According to HSE06+D3, TiNbO5H [Pnma, orthorhombic] has a theoretical E_gap of 4.74 eV.

At the r2SCAN with independent particles and HSEsol's gap level, ZnAl3As3S [Pmn21] (gap: own, wavelength: 589, thickness: 500) shows a variation of the optical absorption onset with polarisation of 0.16 eV, an absorption coefficient at 589 nm of 0.00 per μm, a theoretical maximum solar cell efficiency for a film 500 nm thick of 8.3 % and an independent-particle electronic dielectric constant of 7.63.

At the r²SCAN level, V2TaC3 [P-3m1, trigonal] shows a total magnetic moment per atom of 0.00 μB per atom.

At the HSE06 level, ordered ZnSe0.25S0.75 [R3m, rhombohedral] shows an a-axis lattice thermal conductivity at room temperature (BTE, HSE06) of 19.02 W/mK, a lattice thermal conductivity along the b axis at room temperature from the Boltzmann transport equation with HSE06 of 19.02 W/mK, a lattice thermal cond. κ_latt ∥ c (T = 300 K, HSE06, Boltzmann eq.) of 16.78 W/mK, a Λ50 at room temperature (phonon BTE, HSE06) of 250.1 nm, an average lattice thermal conductivity without isotope scattering at room temperature from the Boltzmann transport equation using HSE06 of 19.14 W/mK and a four-phonon scattering fraction for heat-carrying phonons at room temperature (BTE, HSE06) of 14.0 %.

According to r2SCAN+rVV10, from the optical spectrum, In2GaO4 [Fd-3m] has a free-carrier plasma frequency ωp of 3.60 eV.

According to r2SCAN+rVV10, Nb3Sb2Te5 [I-43m, cubic] has a bulk modulus B0 of 102 GPa.

According to r2SCAN, for the best-conducting or the mean polarisation, Ba2TaO4 [P4/mmm] has a lowest plasmon resonance energy (max-conductivity or avg. polarization) of 1.98 eV.

According to r²SCAN, Bi6PbS4 [R-3m, rhombohedral] has a hyperbolic bandwidth of 0.00 eV, a C*ab of 4, a perceptual lightness L* of 73, an a* value of -1, a b* of -4 and a flat-surface solar absorptance of 56 %.

At the HSE06 level, In2Zn4O7 [P6_3/mmc, hexagonal] shows an electron Fermi-surface complexity factor calculated with the HSE06 hybrid functional of 0.9, a minimum eigenvalue of the electron effective mass tensor at the HSE06 level of 0.27 m₀, a HSE06 conduction-band effective mass in the heavy-mass direction of 0.31 m₀, a minimum same-k energy spacing from the lowest conduction band to the next near the conduction band minimum in HSE06 of 0.07 eV, an assured electron complexity factor (HSE06) of 0.9 and an assured electron DOS mass mde calculated with the HSE06 hybrid functional of 0.27 m₀.

At the r²SCAN level, the PbHgSc(110) surface [F-43m, cubic] shows a work function Φ of 4.15 eV.

At the r²SCAN level, ordered Sn0.5Ge0.5Te [Cc, monoclinic] shows an enthalpy of formation of -0.13 eV per atom.

At the HSE06 level, CuLiF4 [P2_1/c, monoclinic] shows a theoretical E_gap of 3.23 eV.

According to r2SCAN with independent particles and HSE06's gap, where absorption reaches 1 per μm, Sn2CdGeSe4 [R3m, rhombohedral] (gap: HSE06, wavelength: 589, thickness: 500) (remark: by direct transitions alone, 0.20 eV above the indirect gap) has a photon energy at which the absorption coefficient reaches 1 μm⁻¹ of 1.23 eV.

According to r²SCAN, X2-Lu2SiO5 [C2/c, monoclinic] has a max. principal κL (300 K, BTE, r2SCAN) of 3.71 W/mK.

At the r2SCAN+rVV10 level, AlTi2B6 [P6/mmm, hexagonal] shows a theoretical E_gap of 0.00 eV.

At the r²SCAN level, Fe4MnTa3Sb4 [P-43m, cubic] shows a theoretical smallest valence-to-conduction band separation at the same k-point of 0.62 eV.